First-principles data

Task: estimate the PBEsol result for rhombohedral CoAuAg2 [R3m, #160].
Answer: lowest optical phonon at the zone centre (negative if imaginary) 52.77 cm⁻¹